β-ZrF4(100) with one additional formula unit of ZrF4, reaction Zr(OCH3)3* + F* + Si(CH3)3(OCH3)(g) → Zr(OCH3)4* + SiF(CH3)3(g) at the added Zr atom (originally bonded to 6 F), 1.54 nm² cell by rev-vdW-DF2//r2SCAN+rVV10 (remark: not checked against measurements) => ligand-uptake reaction energy -0.23 eV
amorphous Ga-Zn oxide (Ga:Zn = 2:1), O atom (of a hydroxyl; neighbours Ga at 1.90 Å (which has 4 O), Zn at 2.11 Å (5 O), Zn at 2.14 Å (5 O); H at 1.000 Å; 1.0 Å from the defect) at interstitial H (charge +1; as a hydroxyl; nearest metals Ga at 2.3 Å, Zn at 2.4 Å, Ga at 2.5 Å, Ga at 2.5 Å and Zn at 2.6 Å), 1 eV broadening, energy scale calibrated to ZnO's measured peak by r2SCAN with half a core hole (remark: not checked against measurements; a learned potential made the glass) => σ_peak (O K-edge absorption, 1st of 2 peaks) 1.00 Mb, O K-edge XAS intensity at the top of peak 2 of 2 (as a cross section) 2.07 Mb
amorphous In-Zn oxide (In:Zn = 1:2), Zn atom (bonded to 3 O; to 4 O without the defect; 2.19 Å from the defect) at an O vacancy holding one H (charge -1; as H on metal; the missing O was bonded to 5 Zn; nearest metals Zn at 1.8 Å, Zn at 1.9 Å, Zn at 2.1 Å, Zn at 2.2 Å and Zn at 2.3 Å) by DFT (r2SCAN) (remark: not checked against measurements; a learned potential made the glass; it may ionize in a larger cell; metals trap two of the electrons, and in HSE06 such forms are almost never as stable as charge +1; without the cell's charged background, about 0.2 eV higher per unit of positive charge; with the core hole its sign may differ) => initial-state zinc 1s core-electron binding energy minus its mean value in the film without defects 0.70 eV, initial-state Zn 1s core-level binding energy shift relative to the same atom in the defect-free structure 0.46 eV
adsorbed CHOH on the rhodium (111) surface already bearing 1.9 methylcyclopentadienyl groups per square nanometer, 1.57 nm² cell by rev-vdW-DF2 => minimum bond length from adsorbed-species carbon to surface rhodium 2.05 Å, length of the C–H bond in the adsorbed state 1.11 Å, length of the C–O bond in the adsorbed state 1.38 Å, length of the O–H bond in the adsorbed state 0.99 Å